Computed values

We ran optB88-vdW on ordered Hf₀.₅Zr₀.₅O₂ [Pmmn] (+0.75% shear strain between [010] and [100]) and found that its theoretical minimum direct energy gap is 4.221 eV. We ran DSH on Ge₂ZrTiO₈ [Cmm2] and found that its theoretical minimum direct energy gap is 4.632 eV.